the reaction SiH3CH3* → SiH2CH3* + H* on Ru/Si-terminated CsCl-type RuSi(110) precovered with 8.2 CH3 per nm², 0.97 nm² cell; harmonic transition-state theory on RPBE//rev-vdW-DF2 (remark: the surface itself rearranges; the layer rearranges into a higher form than its reference, and a lower one may exist; the reactant is unbound in this method, so this means little); log10 of the forward rate constant in s⁻¹ (200 °C) 9.9; log10 of the forward rate constant in s⁻¹ (300 °C) 10.5; log10 of the forward rate constant in s⁻¹ (400 °C) 10.9